First-principles data

crystal; space group; system; theory; remark; result
ordered Sn₀.₅Si₀.₅O₂; No. 20; (110) slab, 15.3 Å thick film; HSE06@PBE; -; calculated bandgap 4.34 eV
VW2CN2; Amm2; (010) surface, 7.1 Å film; PBEsol; -; vacuum work function 4.58 eV
C4 Pd1 Pt1 Rb4; No. 12; (010) slab, 8.0 Å thick film; PBEsol; -; VBM depth below vacuum 2.59 eV
GeSi2N4; P21/m; -; PBE; doubtful: it includes the strain energy of another functional's geometry; E_form -0.72 eV atom⁻¹